First-principles data

- tetragonal K7Mg7H8F13 in P-4m2, #115, carriers: holes: HSE06 with spin-orbit coupling where it matters, at 300 K hole density-of-states effective mass (HSE06) 1.14 mₑ
- orthorhombic Si16BC14N in Pmm2, #25, carriers: holes: HSE06 with spin-orbit coupling where it matters, at 300 K hole density-of-states effective mass (HSE06) 2.30 mₑ
- monoclinic Hg3TeI4 in Cc, #9: HSE06 with spin-orbit coupling where it matters, at 300 K hole density-of-states effective mass (HSE06) 1.02 mₑ, conduction-band DOS effective mass from HSE06 0.29 mₑ
- orthorhombic ZnAlAsSe in Pmn21, #31: HSE06 with spin-orbit coupling where it matters, at 300 K hole density-of-states effective mass (HSE06) 0.64 mₑ
- hexagonal Au3Cr7O12 in P63/mcm, #193, carriers: holes: HSE06 with spin-orbit coupling where it matters, at 300 K (remark: without spin-orbit coupling) hole density-of-states effective mass (HSE06) 4.67 mₑ
- trigonal TlF in P-3m1, #164: HSE06 with spin-orbit coupling where it matters, at 300 K hole density-of-states effective mass (HSE06) 11.53 mₑ
- trigonal GeSiAs2 in P3m1, #156: HSE06 with spin-orbit coupling where it matters, at 300 K hole density-of-states effective mass (HSE06) 0.34 mₑ
- tetragonal MgIn2GeN4 in I-4, #82: HSE06 with spin-orbit coupling where it matters, at 300 K hole density-of-states effective mass (HSE06) 2.89 mₑ
- rhombohedral GeSe in R-3m, #166, carriers: holes: HSE06 with spin-orbit coupling where it matters, at 300 K hole density-of-states effective mass (HSE06) 0.98 mₑ